Simulation summary

formula; symmetry; system; theory; remark; result
zinc-blende aluminum arsenide; F-43m; Mo interstitial; r²SCAN with HSE06 band edges; "a lower state may be missing; less sure for a partly filled d or f shell"; "(+1/+2) charge transition level above the VBM 0.48 eV; (+1/+2) charge transition level below the CBM 1.61 eV; (0/+1) charge transition level above the VBM 1.04 eV; donor ionization energy (0/+1) 1.05 eV"
the gas-phase reaction Zr(NMe2)3(OEt) → Zr(NMe2)3(OH) + C2H4; -; -; r²SCAN-D4//PBE0-D3(BJ); not checked against measurements; ΔH_rxn at 298 K 70.1 kJ/mol
AlN(0001) with 75% of the surface Al atoms bearing NH2 and 25% bearing NH3; -; reaction N-H* + HfCpCl3 → N-Hf(C5H5)Cl2* + HCl (HfCpCl3 = trichloro(cyclopentadienyl)hafnium), 1.00 nm² supercell; HSE06-D3(BJ)//r²SCAN+rVV10; "not checked against measurements; the adsorbed by-product has given its proton to another atom; the polar slab has an unscreened field"; "reaction energy with the products still adsorbed, referenced to the separated reactants -0.23 eV; energy cost of desorbing the volatile by-product 0.12 eV"
product complex of the gas-phase reaction Zr(N(CH3)2)4 + SiH3NHSiH3 → Zr(N(SiH3)2)(N(CH3)2)3 + HN(CH3)2; -; "singlet; second reactant: a molecular model of an imide bridge; surface modeled: silicon nitride"; ωB97M-V//ωB97X-D3(BJ); not checked against measurements; enthalpy relative to the separated reactants at 298 K -103.7 kJ/mol
polar orthorhombic (Pca21) HfO2 with Al on 6.25% of the cation sites and compensating vacancies on 1.56% of the O sites; -; stress-free, one quasi-random Hf30Al2O63 cell, uniform polarization reversal with the polar and spacer layers swapping roles; r2SCAN; "not checked against measurements; another path to the same state is lower"; polarization switching barrier 52.3 meV per formula unit
wurtzite zinc oxide; -; Co interstitial, atoms exchanged with reservoirs of the pure elements; rev-vdW-DF2 with HSE06 band edges; "a lower state may be missing; not checked against measurements"; "energy of defect formation with the Fermi level at the gap centre 2.38 eV; stable charge state q at midgap E_F 2 e"
missing oxygen atom in a low-density amorphous InGaZnO4 network of 5.24 g/cm³; -; 168-atom supercell, sample 7; HSE06 + transition-state theory with r²SCAN prefactors; "a learned potential made the glass; not checked against measurements; corrected for the glass's own relaxation; a lower path may be missing"; "log10 D_eff [cm²/s] (T = 100 °C, E_F = CBM, trapping at q = 0) -24.2; log10 D_eff [cm²/s] (T = 200 °C, E_F = CBM, trapping at q = 0) -19.1; log10 D_eff [cm²/s] (T = 300 °C, E_F = CBM, trapping at q = 0) -15.7; log10 D_eff [cm²/s] (T = 400 °C, E_F = CBM, trapping at q = 0) -13.4"
TiHNF_ad → TiHF_ad + N_ad on TiN(100) (mixed N and Ti termination); -; -; rev-vdW-DF2; -; "r(Ti···N) of the scissile bond in the transition structure 2.97 Å; rigid-slab imaginary frequency at the first-order saddle point, given as a positive number 54 cm^-1; total net Bader charge of the adsorbed species in the TS geometry -0.78 e; ZPE correction to the forward barrier -0.04 eV"
amorphous phase of In-Ga-Zn-O with 10:1:1 cation stoichiometry; -; "In atom (bonded to 7 O; to 6 O without the defect; 3.34 Å from the defect) at interstitial H (charge -1; as a hydroxyl; nearest metals In at 2.6 Å, In at 2.7 Å, In at 2.7 Å, In at 2.8 Å and In at 2.9 Å)"; LAK on r²SCAN geometries; "such values missed their lab check, which had only other elements; a learned potential made the glass; it may ionize in a larger cell; metals trap two of the electrons, and in HSE06 such forms are almost never as stable as charge +1"; ¹¹⁵In C_Q 135 MHz
pristine Rh(111); -; N atom (bonded to N, and to 2 Rh of the surface) of intact adsorbed N2O, surface coverage 1.01 nm⁻²; PBEsol ΔSCF on r²SCAN+rVV10 geometries; "not checked against measurements; at best metastable, as a reacted form is lower"; ΔE_B(N 1s) vs. N bonded to N in N2O(g), Φ of the adsorbate-free surface added -5.50 eV
bare Ru(0001) surface; -; "bis(cyclopentadienyl)ruthenium adsorbed on a full inhibitor layer of butanethiol (bound by BuSH → C4H9S* + ½ H2; 5.7 per nm²), less one molecule per cell,, 10 Pa gas pressure, 1.57 nm² cell"; transition-state theory on r²SCAN+rVV10; "not checked against measurements; with estimated vibrations"; log10 of the equilibrium site occupancy (fraction of sites) by the intact molecule at 250 °C, neglecting reactions -7.7
aqueous cleavage of the Si-C bond of Si(OH)3-CH=CH2 (a cluster model of a low-k film, as made or after a plasma) by HF; -; associative attack at 1 molar etchant, with 3 more water molecules included explicitly; PBE0-D3(BJ)/SMD//B3LYP-D4; this method missed its lab check; "G(reactant complex) − G(separated reactants) at 25 °C 13.3 kJ/mol; activation free energy ΔG‡ from the isolated reactants to TS1 at 25 °C (H transfer with formation of the Si-F bond) 62.7 kJ/mol; relative Gibbs energy of the intermediate adduct (25 °C, separated reactants taken as zero) 55.7 kJ/mol; Gibbs free energy of TS2 (Si–C bond cleavage with H transfer) relative to the separated reactants at 25 °C 130.1 kJ/mol; Gibbs free energy of the product complex relative to the separated reactants at 25 °C -91.1 kJ/mol"
bare Mo(110) surface; -; "reaction Cl* + AlMe2* → AlMe2Cl (ligand's removal by a reducing agent's fragment; following AlMe2Cl → AlMe2* + Cl*; the grafted Al is bonded to three Mo of the surface), 1.12 nm² surface cell"; rev-vdW-DF2//r²SCAN+rVV10; not checked against measurements; "reaction energy including product desorption 2.47 eV; E_rxn, adsorbed final state, no desorption 0.45 eV; energy needed to release the adsorbed product into the gas phase 2.02 eV"
Er-doped monoclinic Hf0.5Zr0.5O2 (P21/c) with Er on 6.25% of cation sites and charge-compensating vacancies on 1.56% of O sites; -; zero stress, one Hf15Zr15Er2O63 special quasirandom structure (SQS); r²SCAN+rVV10; -; "mean Bader charge on Er atoms 2.21 e; mean Bader charge on Hf atoms 2.72 e; mean Bader charge on Zr atoms 2.68 e; mean Bader charge on O atoms -1.36 e"
baddeleyite-type hafnium oxide; -; F at the O position next to the N interstitial, charge state 0, at the O site coordinated by 3 Hf at 2.04–2.14 Å; r2SCAN; -; "Q_O (Bader, single atom at r = 4.8 Å from the defect centre) -1.34 e; Q_O (Bader, single atom at r = 5.5 Å from the defect centre) -1.35 e"
layered hexagonal (held flat) AlN with Mg on 16.7% of the cation sites and Si on 16.7% of the cation sites; -; stress-free, one quasi-random Al32Mg8Si8N48 cell; HSE06 on r²SCAN+rVV10 geometries; not checked against measurements; "VBM position with the wurtzite VBM as zero, anion-aligned 0.34 eV; CBM offset from the wurtzite phase with alignment at the anions 0.21 eV"
bare NiSi (010) substrate (Pnma axes, b < a, c); -; C atom (bonded to 3 H and O) of intact adsorbed SiMe3(OMe), surface coverage 0.89 nm⁻²; RPBE ΔSCF on r²SCAN+rVV10 geometries; "its lab check passed, but had no case like this; the thin slab distorts; the surface is metastable, as it has a lower form"; C 1s core-level binding energy (CLBE, Fermi-level reference, aligned to one measured peak) 286.77 eV
gaseous Zr(C5Me5)(BH4)2Cl; -; from the crystal with space group P21/c, 4 formula units per primitive cell; rev-vdW-DF2; -; "net dipole moment 5.50 D; mean r(Zr–Cl) 2.405 Å; mean r(Zr–C) 2.515 Å; mean r(Zr–B) 2.340 Å"
the 180° domain wall on (10-10) in wurtzite Al0.500Mg0.250Si0.250N; -; the zigzag inversion boundary IDB*, one random arrangement of 216 sites; r²SCAN+rVV10; not checked against measurements; "domain wall energy 226 mJ/m²; mean DW migration barrier, planar wall, per step 504 mJ/m²"
a bilayer of α-In2Se3-type In2S3 (fourfold side down) sliding from AbBcA BcCaB to AbBcA CaAbC stacking; -; sites lettered from the bottom, anions in capitals; LDA; "not checked against measurements; rough, as the gap is nearly or fully closed; a layer's own planes slip at some shifts, so it may keep its form only by symmetry"; "change in the electrostatic potential jump, upper minus lower vacuum -6.1 mV; 2D switchable OOP polarization (half the absolute change in dipole moment per area) 0.027 pC/m; peak interlayer shear stress (out of AbBcA BcCaB stacking) 426 MPa"
single-atom H adsorbate on the Si termination of tetragonal WSi2(112); -; -; RPBE//rev-vdW-DF2; the same calculation in rev-vdW-DF2 missed its lab check; E_form (ref. H2(g)) -0.52 eV
gas-phase reaction e + SnF4(OH2) → SnF3(OH2) + F⁺ + 2e; -; -; r²SCAN-D4//ωB97X-D3(BJ); not checked against measurements; 0 K thermochemical limit for the reaction 22.18 eV
gas-phase reaction CH3CH(CH3)NCHCHNC(CH2)CH3 → CH3C(CH2)NCHCHNH + CH3CHCH2; -; -; CCSD(T)//PBE0-D3(BJ); not checked against measurements; Δ_rH(298 K) 92.5 kJ/mol
amorphous phase of In-Ga-Zn-O with 2:1:1 cation stoichiometry; -; "In atom (neighbours O at 2.11, 2.15, 2.21, 2.21 and 2.22 Å; nearest metal Ga at 3.13 Å; 2.25 Å from the defect) at an O vacancy (charge +1; the missing O was bonded to 3 In and 1 Zn; nearest metals In at 2.0 Å, Zn at 2.1 Å, In at 2.3 Å, In at 2.3 Å and In at 3.7 Å)"; r2SCAN; "a learned potential made the glass; it may ionize in a larger cell; this form is never the stable one in HSE06"; "l = 0 component of the spin population in the atom's PAW augmentation sphere 0.020 electrons; l = 1 projected spin population in the atom's PAW augmentation sphere 0.014 electrons; l = 2 spin population in the atom's PAW augmentation sphere 0.004 electrons"